When N on O's site in monoclinic ZrO2 in P21/c (charge +2, spin 1/2, on the O site with 3 Zr at a mean 2.09 Å, about C1 symmetry, nucleus: Zr with 6 O at 2.06 to 2.27 Å and 1 N at 2.26 Å, 2.26 Å from the atom with the most spin) is calculated with r²SCAN on HSE06 geometries (remark: the isotropic part lacks core polarization; in a test radical the isotropic part was over 25% off the all-electron value), the axial ⁹¹Zr hyperfine coupling b (A∥ = a + 2b) is 0.71 MHz.